DFT results

an O vacancy near the interface of HfO2/SiO2 on Si(001), 0.4 Å into the amorphous SiO2 from interface 3, the second interface of SiO2 with HfO2, at a site bonded to 2 Hf + 1 Si
functional: TASK
remark: one site in one model; one charge is only metastable; the same calculation in HSE06 missed its lab check
defect level (+1/0) above E_V of silicon: -1.70 eV

O vacancy with added NH near the interface of SiO2 on Si(001) (model 2), 0.2 Å deep in a-SiO2, measured from interface 1
functional: r²SCAN
remark: one site in one model; one charge is only metastable; the passivant doesn't stay bonded at the defect; the same calculation in HSE06 missed its lab check
defect level (0/-1) above E_V of silicon: 2.62 eV
defect level (0/-2) above E_V of silicon: 1.77 eV
defect level (-1/-2) above E_V of silicon: 0.91 eV

interstitial H atom near the interface of a HfO2 layer on Si(001), 0.6 Å deep in a-HfO2 beyond interface no. 2 (lower Si(001) face), attached to 1 O at charge state +1, to 1 Si at charge state -1
functional: r²SCAN
remark: one site in one model; one charge is only metastable; the same calculation in HSE06 missed its lab check
defect level (+1/0) above E_V of silicon: 1.23 eV
defect level (0/-1) above E_V of silicon: -0.21 eV

V_O near the Si4O5N2/Si(001) interface, a-Si4O5N2 side, 4.8 Å from interface 2, site with 2 Si nearest neighbors
functional: HSE
remark: one site in one model; one charge is only metastable; its rebonding leaves an atom further out short of a bond; not converged with the cell's size; this method missed its lab check
defect level (+2/0) above E_V of silicon: -0.25 eV
CTL (+2/0) depth below the Si CBM: 1.38 eV
ε(+2/0) − E_VBM, a-Si4O5N2: 2.11 eV
(+2/0) charge transition level below the CBM of amorphous Si4O5N2: 3.90 eV

a Si vacancy with added 3 H near the interface of Si3N4 on Si(001), 3.8 Å into the Si from interface 1
functional: TASK
remark: one site in one model; the same calculation in HSE06 missed its lab check
defect level (0/-1) above E_V of silicon: 0.74 eV